monoclinic Li$_{3}$MgGeP$_{3}$ (#9), bands: hse06, direction: fastest, kelvin: 300, field: 100, length: 50 by ensemble Monte Carlo (on r2SCAN's valleys corrected by HSE06) (remark: with couplings borrowed from higher states) => electron ⟨v⟩ over the first 50 nm travelled at F = 100 kV/cm 1.62 10⁷ cm/s, μ$_{e}$ along the field (Monte Carlo) 390 cm² V⁻¹ s⁻¹
Mg2In4Se3S5 (P3m1) by ensemble Monte Carlo (on r2SCAN's valleys corrected by HSE06) => electron ⟨v⟩ over the first 50 nm travelled at F = 100 kV/cm 2.08 10⁷ cm/s, v$_{drift}$ (electrons, F = 100 kV/cm) 1.53 10⁷ cm/s
LiIn3AlAs3Se2 (Imm2), bands: hse06, direction: fastest, kelvin: 300, field: 100, length: 50 by ensemble Monte Carlo (on r2SCAN's valleys corrected by HSE06) => electron ⟨v⟩ over the first 50 nm travelled at F = 100 kV/cm 4.34 10⁷ cm/s, μ$_{e}$ along the field (Monte Carlo) 2400 cm² V⁻¹ s⁻¹
In6AsP5 (P31m), bands: r2scan, direction: fastest, kelvin: 300, field: 100, length: 50 by Monte Carlo on r2SCAN's valleys => electron ⟨v⟩ over the first 50 nm travelled at F = 100 kV/cm 5.56 10⁷ cm/s, μ$_{e}$ along the field (Monte Carlo) 5800 cm² V⁻¹ s⁻¹
Cu2CdSiSe3S (Cm) by ensemble Monte Carlo (on r2SCAN's valleys corrected by HSE06) => electron ⟨v⟩ over the first 50 nm travelled at F = 100 kV/cm 3.19 10⁷ cm/s, v$_{drift}$ (electrons, F = 100 kV/cm) 0.92 10⁷ cm/s
zinc-blende InP, bands: hse06, direction: fastest, kelvin: 300, field: 100, length: 50, screening: 0.01185 by ensemble Monte Carlo (on r2SCAN's valleys corrected by HSE06, with an input set by hand) (remark: with an input chosen by hand) => electron ⟨v⟩ over the first 50 nm travelled at F = 100 kV/cm 4.94 10⁷ cm/s, μ$_{e}$ along the field (Monte Carlo) 8000 cm² V⁻¹ s⁻¹
triclinic Li$_{2}$Cd$_{3}$GeTe$_{3}$Se$_{2}$S (#1), bands: hse06, direction: fastest, kelvin: 300, field: 100, length: 50, deformation: 0.5 by ensemble Monte Carlo (on r2SCAN's valleys corrected by HSE06, with an input set by hand) (remark: with an input chosen by hand) => electron ⟨v⟩ over the first 50 nm travelled at F = 100 kV/cm 1.46 10⁷ cm/s, μ$_{e}$ along the field (Monte Carlo) 210 cm² V⁻¹ s⁻¹
LiCuIn2Te4 (I-4), bands: hse06, direction: fastest, kelvin: 300, field: 100, length: 50, height: 0.5 by ensemble Monte Carlo (on r2SCAN's valleys corrected by HSE06, with an input set by hand) (remark: with an input chosen by hand) => electron ⟨v⟩ over the first 50 nm travelled at F = 100 kV/cm 3.27 10⁷ cm/s, μ$_{e}$ along the field (Monte Carlo) 1200 cm² V⁻¹ s⁻¹
tetragonal AgZn$_{2}$InS$_{4}$ (#121) by ensemble Monte Carlo (on r2SCAN's valleys corrected by HSE06) => electron ⟨v⟩ over the first 50 nm travelled at F = 100 kV/cm 2.44 10⁷ cm/s, v$_{drift}$ (electrons, F = 100 kV/cm) 1.41 10⁷ cm/s
monoclinic MgGa$_{2}$Se$_{2}$S$_{2}$ (#5) by ensemble Monte Carlo (on r2SCAN's valleys corrected by HSE06) => electron ⟨v⟩ over the first 50 nm travelled at F = 100 kV/cm 1.65 10⁷ cm/s, v$_{drift}$ (electrons, F = 100 kV/cm) 1.43 10⁷ cm/s
orthorhombic LiMgIn$_{3}$P$_{4}$ (#23), bands: hse06, direction: fastest, kelvin: 300, field: 100, length: 50 by ensemble Monte Carlo (on r2SCAN's valleys corrected by HSE06) => electron ⟨v⟩ over the first 50 nm travelled at F = 100 kV/cm 3.19 10⁷ cm/s, μ$_{e}$ along the field (Monte Carlo) 1700 cm² V⁻¹ s⁻¹
hexagonal BaCdOS (#186), bands: hse06, direction: fastest, kelvin: 300, field: 100, length: 50 by ensemble Monte Carlo (on r2SCAN's valleys corrected by HSE06) => electron ⟨v⟩ over the first 50 nm travelled at F = 100 kV/cm 1.14 10⁷ cm/s, μ$_{e}$ along the field (Monte Carlo) 170 cm² V⁻¹ s⁻¹
tetragonal Li$_{3}$InP$_{2}$ (#122) by ensemble Monte Carlo (on r2SCAN's valleys corrected by HSE06) => electron ⟨v⟩ over the first 50 nm travelled at F = 100 kV/cm 1.11 10⁷ cm/s, v$_{drift}$ (electrons, F = 100 kV/cm) 1.15 10⁷ cm/s
orthorhombic AgInS$_{2}$ (#33), bands: hse06, direction: fastest, kelvin: 300, field: 100, length: 50 by ensemble Monte Carlo (on r2SCAN's valleys corrected by HSE06) => electron ⟨v⟩ over the first 50 nm travelled at F = 100 kV/cm 2.97 10⁷ cm/s, μ$_{e}$ along the field (Monte Carlo) 810 cm² V⁻¹ s⁻¹
tetragonal HgZnS$_{2}$ (#122), bands: hse06, direction: fastest, kelvin: 300, field: 100, length: 50 by ensemble Monte Carlo (on r2SCAN's valleys corrected by HSE06) => electron ⟨v⟩ over the first 50 nm travelled at F = 100 kV/cm 2.76 10⁷ cm/s, μ$_{e}$ along the field (Monte Carlo) 550 cm² V⁻¹ s⁻¹
monoclinic CdZnInSbTe$_{2}$ (#9), bands: hse06, direction: fastest, kelvin: 300, field: 100, length: 50 by ensemble Monte Carlo (on r2SCAN's valleys corrected by HSE06) => electron ⟨v⟩ over the first 50 nm travelled at F = 100 kV/cm 4.95 10⁷ cm/s, μ$_{e}$ along the field (Monte Carlo) 2800 cm² V⁻¹ s⁻¹
AgHg2GaS4 (I-42m), bands: hse06, direction: fastest, kelvin: 300, field: 100, length: 50 by ensemble Monte Carlo (on r2SCAN's valleys corrected by HSE06) => electron ⟨v⟩ over the first 50 nm travelled at F = 100 kV/cm 3.21 10⁷ cm/s, μ$_{e}$ along the field (Monte Carlo) 670 cm² V⁻¹ s⁻¹
ZnSc$_{2}$S$_{4}$ thiospinel by ensemble Monte Carlo (on r2SCAN's valleys corrected by HSE06) => electron ⟨v⟩ over the first 50 nm travelled at F = 100 kV/cm 1.22 10⁷ cm/s, v$_{drift}$ (electrons, F = 100 kV/cm) 1.35 10⁷ cm/s
monoclinic Zn$_{3}$SeS$_{2}$ (#9) by ensemble Monte Carlo (on r2SCAN's valleys corrected by HSE06) => electron ⟨v⟩ over the first 50 nm travelled at F = 100 kV/cm 2.52 10⁷ cm/s, v$_{drift}$ (electrons, F = 100 kV/cm) 1.23 10⁷ cm/s
Cd2Si3Se6S2 (P2), bands: r2scan, direction: fastest, kelvin: 300, field: 100, length: 50 by Monte Carlo on r2SCAN's valleys => electron ⟨v⟩ over the first 50 nm travelled at F = 100 kV/cm 0.91 10⁷ cm/s, μ$_{e}$ along the field (Monte Carlo) 150 cm² V⁻¹ s⁻¹
orthorhombic AgInGa$_{2}$As$_{2}$S$_{2}$ (#25) by ensemble Monte Carlo (on r2SCAN's valleys corrected by HSE06) => electron ⟨v⟩ over the first 50 nm travelled at F = 100 kV/cm 4.51 10⁷ cm/s, v$_{drift}$ (electrons, F = 100 kV/cm) 0.87 10⁷ cm/s
tetragonal AgHgCdInS$_{4}$ (#82), bands: hse06, direction: fastest, kelvin: 300, field: 100, length: 50 by ensemble Monte Carlo (on r2SCAN's valleys corrected by HSE06) => electron ⟨v⟩ over the first 50 nm travelled at F = 100 kV/cm 3.09 10⁷ cm/s, μ$_{e}$ along the field (Monte Carlo) 720 cm² V⁻¹ s⁻¹
zinc-blende CdTe, bands: hse06, direction: fastest, kelvin: 300, field: 100, length: 50 by ensemble Monte Carlo (on r2SCAN's valleys corrected by HSE06) => electron ⟨v⟩ over the first 50 nm travelled at F = 100 kV/cm 4.26 10⁷ cm/s, μ$_{e}$ along the field (Monte Carlo) 1400 cm² V⁻¹ s⁻¹
tetragonal MgZnS$_{2}$ (#115), bands: hse06, direction: fastest, kelvin: 300, field: 100, length: 50, deformation: 0.5 by ensemble Monte Carlo (on r2SCAN's valleys corrected by HSE06, with an input set by hand) (remark: with an input chosen by hand) => electron ⟨v⟩ over the first 50 nm travelled at F = 100 kV/cm 1.48 10⁷ cm/s, μ$_{e}$ along the field (Monte Carlo) 300 cm² V⁻¹ s⁻¹
Cd2InAsS2 (Cmc21), bands: hse06, direction: fastest, kelvin: 300, field: 100, length: 50 by ensemble Monte Carlo (on r2SCAN's valleys corrected by HSE06) => electron ⟨v⟩ over the first 50 nm travelled at F = 100 kV/cm 3.97 10⁷ cm/s, μ$_{e}$ along the field (Monte Carlo) 1400 cm² V⁻¹ s⁻¹